DFT results

At the HSE06 hybrid DFT level, the point defect Al$_\text{Pb}$ (next to 6 Te) in Pb$_7$S$_2$Te$_5$ in No. 2 (substituted fraction x = 1/14) shows a substitution energy E$_{sub}$ of 0.8 eV. According to DFT (PBEsol), AlCV$_2$ MAX phase has a density of states N(E) averaged over approximately E$_F$ ± 0.4 eV of 0.537 states/eV per atom.